SevenNet-0 (machine-learned potential) gives Hf2ZrCN2 (C2, monoclinic) (+1.2% equibiaxial strain in (001)) a ΔE vs. the undeformed cell of 4.009 meV atom⁻¹ and a mean in-plane stress (negative in compression) of 4.316 GPa.
HSE06@PBE predicts that BaSn3O4 (Cm) has a calculated energy band gap of 1.4 eV.
PBE gives SiGe (Pmma) a cell parameter a of 3.957 Å, a b-axis length of 3.963 Å, a c-axis lattice parameter of 5.598 Å, a crystal density of 3.811 g cm⁻³ and a mean NN distance of 2.405 Å.
LDA gives Ti2TaW3Al10 (P4mm, tetragonal) a mean density of states in a window of roughly ±0.4 eV centred on E_F of 0.509 states/eV per atom.